Simulation summary

F–Si(100)(2×1) with one Si–F bond per dimer atom, Ru atom (in O2Ru; bonded to 2 O, and to 2 Si of the surface) of reacted RuO4 (split into O2Ru (on Si) and 2 × O (on Si)), coverage = 0.85/nm2 by r²SCAN ΔSCF on r²SCAN+rVV10 geometries (remark: its lab check passed, but had no case like this; its calibration, in a metal, may not carry over; other products may be lower; less sure, as electrons probably drifted into a level that the hole pulls down; less sure for a transition metal in a compound) => E$_B$(Ru 3d5/2) (adsorbate-free surface E$_{vac}$ = 0, calibrated to one experimental line) 288.35 eV
clean, distorted cubic TaN(100) surface, Ru atom (bonded to 7 C, and to Ta of the surface) of intact adsorbed Ru(EtCp)2, coverage = 0.65/nm2 by PBEsol ΔSCF on r²SCAN+rVV10 geometries (remark: its lab check passed, but had no case like this; the thin slab distorts; the surface is metastable, as it has a lower form; a lower magnetic state wasn't used; partly dissociated, with a bond stretched by over 18%; the slab is probably too thin, so it may be 0.4 eV off; its calibration, in a metal, may not carry over; a bond of the surface opens; less sure for a transition metal in a compound) => Ru 3d5/2 core-level binding energy relative to E$_F$ (calibrated against one experimental peak) 279.44 eV